Simulation summary

Compound & Symmetry & Case & Method & Remark & Result \\
\hline
Pd$_4$W & - & film, in (001) orientation,, film thickness ~8 Å & rev-vdW-DF2 & - & work function 5.1 eV \\
tetragonal NiZrGe & No. 129 & Bi-on-Ge substitution, substitution level 1/8 & r2SCAN & - & lattice constant a 3.897 Å; lattice constant c 6.429 Å; mean distance from the doped site to its 9 nearest neighbours 2.784 Å; change in volume per atom 3.085 % \\
Zr2Al3 & P4/m & (110) surface, 14.0 Å film & r2SCAN+D3(BJ) & - & work function 3.6 eV \\
AgIn8 & I4/mmm & (100) surface, 19.6 Å film & HSE06 & - & density of states within about 0.2 eV of the Fermi level 0.359 states/eV per atom \\
Ti2MoGe2 & P4/mbm & (101) surface, 12.3 Å film & LDA & - & work function 4.0 eV \\
Ag5Al3 & - & (100) film, about 9 Å thick ({103} on the underlying tetragonal axes), with Au for the outermost Ag & r2SCAN & - & work function 4.5 eV \\
orthorhombic AuCu$_3$La$_2$As$_4$ & No. 21 & Sb-on-As substitution (site 3 of 3), substitution level 1/12 & r2SCAN & - & density of states within about 0.4 eV of the Fermi level 0.208 states/eV per atom \\
(0 1 0)-oriented orthorhombic MoHfV$_2$O$_8$ surface & No. 35 & 10.0 Å thick & PBEsol & - & mean distance to the nearest neighbour 1.887 Å; distance between the film's outermost nuclei 9.378 Å; shortest distance between two atoms 1.768 Å \\
trigonal Ga$_6$As$_5$N & No. 157 & - & HSE06 & - & computed band gap 0.5 eV \\
orthorhombic Sn$_8$As$_6$SeS & No. 71 & - & optPBE-vdW & - & density of states within about 0.4 eV of the Fermi level 0.442 states/eV per atom \\
rhombohedral SnMgGe$_2$O$_6$ & No. 146 & 2D slab, 2 layers thick & HSE06 & - & computed smallest direct gap 4.503 eV \\
tetragonal In$_4$Ag & No. 139 & - & LDA & doubtful & density of states within about 0.2 eV of the Fermi level 0.386 states/eV per atom \\